[HSE06] cadmium tin lead phosphide (Cd₂SnPbP₄) (space group I4̄, #82): E_f = -0.05 eV/atom
[vdW-DF3-opt1] intermetallic TaCu (space group P4/nmm, #129), (110) face, 7.9 Å film (remark: doubtful: it includes the strain energy of another functional's geometry): specific surface energy = 2.43 J/m^2
[PBEsol] YTaN2O (space group Pnma): E_f = -2.05 eV/atom
[r2SCAN] intermetallic TiIrPdCu (space group F4̄3m, #216), (110) face, 10.7 Å film: electronic DOS in a window of about ±0.2 eV centered on the Fermi energy = 0.424 states/eV per atom
[LDA] intermetallic V₁₃Cr₃ (space group Amm2, #38): electronic DOS in a window of about ±0.4 eV centered on the Fermi energy = 1.393 states/eV per atom
[PBEsol] Ta₂Nb₅MoAsP₇ (space group P1, #1), far pair: defect–defect interaction energy (negative if attractive) = 0.000 eV
[HSE12s] ordered CsPbI₁.₅Br₁.₅ (space group Pmc2₁, #26) (remark: doubtful: it includes the strain energy of another functional's geometry): mixing enthalpy with respect to Pnma CsPbBr₃ and Pnma CsPbI₃ = 11.28 meV atom⁻¹
[rMS-RPBEl] zirconium titanium nitride (ZrTiN) (space group Pmmn, #59), (100) face, 9.5 Å film (remark: doubtful: it includes the strain energy of another functional's geometry): specific surface energy = 2.33 J/m^2